r2SCAN predicts that KCuF5 (#4) has a computed VBM–CBM gap of 0.93 eV.